compound; space group; functional; theoretical direct band gap [eV]
Tl2AgAsS4; Fddd; HSE; 2.15
La2BiI5; C2/m; HSE; 1.20
Cs2F4Hg; I4/mmm; HSE; 5.26
Cs2F7Pa; Pmmn; r2SCAN+rVV10; 5.09